Li7PaSe6 (R3) by HSE06 → calculated direct band gap 2.98 eV, calculated Eg (with SOC) 2.70 eV, calculated lowest direct bandgap including spin-orbit interaction 2.71 eV
TbMgInCl6 (terbium magnesium indium chloride) (P-31c, No. 163) by r2SCAN+rVV10 → basal-plane hole effective mass 1.3 mₑ, hole effective mass along the c axis 0.70 mₑ
Rb2AgMnBr5 (rubidium silver manganese bromide) (Cmc21, No. 36) by r2SCAN+U+rVV10 → average volume per atom 31.0 Å^3/atom
MnAuO3 (manganese gold oxide) (P21/m, No. 11) by r2SCAN+U shifted to the HSE06 gap → direct absorption onset at α = 1 μm⁻¹ 3.01 eV, calculated absorption threshold measured from the band-gap energy 0.24 eV, direct absorption onset at α = 10 μm⁻¹ 3.63 eV, direct absorption coefficient at 589 nm 0.00 per μm, ideal solar conversion efficiency of a 0.5 micron thick PV cell without phonon-assisted absorption 4.3 %
K2HgSnI6 (potassium mercury tin iodide) (R3, No. 146) by r2SCAN+rVV10 → mean K Bader volume 23.4 Å³, mean Hg Bader volume 29.4 Å³, mean Sn Bader volume 26.7 Å³, mean I Bader volume 54.5 Å³
Hf3Mn2Fe intermetallic (P4/mmm, No. 123) by r2SCAN → largest sphere-integrated spin magnetisation 2.95 μB
Eu2ClF3 (P-4m2) by r2SCAN → average volume per atom 19.2 Å^3/atom
La2Sc2Si2C (I4/mmm) by r2SCAN → mean La Bader volume 24.9 Å³, mean Sc Bader volume 10.9 Å³, mean Si Bader volume 36.1 Å³, mean C Bader volume 16.4 Å³
LaNi2 (C2/m) by r2SCAN → imaginary part of the interband dielectric function at 0.5 eV 61, imaginary part of the interband dielectric function at 0.75 eV 44, imaginary part of the interband dielectric function at 1 eV 35, imaginary part of the interband dielectric function at 1.25 eV 30, imaginary part of the interband dielectric function at 1.5 eV 26, imaginary part of the interband dielectric function at 2 eV 22
CaPb(CO3)2 (R-3, No. 148) by r2SCAN shifted to the HSE06 gap → direct absorption onset at α = 1 μm⁻¹ 5.79 eV, calculated absorption threshold measured from the band-gap energy 0.18 eV, direct absorption onset at α = 10 μm⁻¹ 5.85 eV, direct absorption coefficient at 589 nm 0.00 per μm, ideal solar conversion efficiency of a 0.5 micron thick PV cell without phonon-assisted absorption 0.0 %
Na7Al3O8 (sodium aluminum oxide) (P-1, No. 2) by r2SCAN → avg. Bader charge (Na) 0.86 e, avg. Bader charge (Al) 2.54 e, avg. Bader charge (O) -1.70 e
alpha-MnB2O4 by r2SCAN+U → magnetization M 0.00 μ_B/atom
Ca4SbAsBr2 (P2/m, No. 10) by r2SCAN + SOC → magnitude of the valence-band spin splitting 0.00 meV, spin-splitting parameter α of the valence band 0.00 eV Å, conduction band spin-splitting energy 0.00 meV, k-linear conduction-band spin-splitting coefficient 0.00 eV Å
CaMgAu6 intermetallic (P4/mmm, No. 123) by r2SCAN → E_f -0.44 eV per atom
NdMnAsO (P4/nmm) by r2SCAN → electric field gradient Vzz at Mn 2.10 ×10²¹ V/m², manganese electric field gradient (EFG) asymmetry parameter 0.00, absolute value of eQV_zz/h at the manganese nucleus 16.8 MHz, maximum manganese nuclear quadrupole resonance (NQR) frequency 5.03 MHz, electric field gradient Vzz at As -3.63 ×10²¹ V/m², arsenic electric field gradient (EFG) asymmetry parameter 0.00
HfTiPd intermetallic (P4/mmm, No. 123) by r2SCAN → perceptual lightness L* 82, colour parameter a* 3, CIE b* -1, chroma C* 3
AlGeO3 (P-31m) by r2SCAN → incompressibility 146 GPa
Sc3Cu2 intermetallic (P4/mbm, No. 127) by r2SCAN → absorption cross section per unit volume of a small sphere in water from 400 to 700 nm 28 μm²/μm³, absorption cross section per unit volume of a small sphere in water from 700 to 1350 nm 5.1 μm²/μm³
Ca2PdF6 (calcium palladium fluoride) (P42/mnm, No. 136) by r2SCAN shifted to the HSE06 gap → no(589 nm) 1.50, refractive index nc at 589 nm 1.53
Sc3Zr intermetallic (P63/mmc, No. 194) by r2SCAN → number of electrons in occupied 3d states per Sc atom 1.8, occupied Sc 3d band center relative to the Fermi level -0.94 eV, number of electrons in occupied 4d states per Zr atom 3.3, occupied Zr 4d band center relative to the Fermi level -1.05 eV
Cs2NpBr4F2 (C2/m, No. 12) by HSE06 → calculated band-gap energy 3.18 eV
Cs3Rb(O2)4 (I-42m, No. 121) by HSE06 → calculated direct band gap 2.48 eV
In3TeSe3 (R-3, No. 148) by r2SCAN+rVV10 → In 5s projected DOS at the Fermi level (states/eV per In atom) 0.16, In 5p projected DOS at the Fermi level (states/eV per In atom) 0.093, Te 5s projected DOS at the Fermi level (states/eV per Te atom) 0.012, Te 5p projected DOS at the Fermi level (states/eV per Te atom) 0.13, Se 4p projected DOS at the Fermi level (states/eV per Se atom) 0.14
Y6C3Se2 (C2/m, No. 12) by r2SCAN (remark: metallic, and in good metals electrons carry most of the heat) → B/G 1.49, speed of longitudinal sound waves 5.66 km s⁻¹, vt 3.37 km s⁻¹, average speed of sound 3.73 km s⁻¹, characteristic Debye temperature Θ 400 K, κ_min 0.89 W/m-K